DFT results

a 4-atom Pd cluster on bare ZrN(100), lowest flat-lying form / r2SCAN+rVV10 (remark: the flat form isn't level) / shortest Pd-Pd distance within the cluster: 2.62 Å / shortest distance to a surface N atom: 2.05 Å / net Bader charge on the cluster: -1.62 e / net Hirshfeld spin moment on the cluster: 0.0 μB / adhesion energy against the free cluster frozen in this shape (positive if bound): 9.11 eV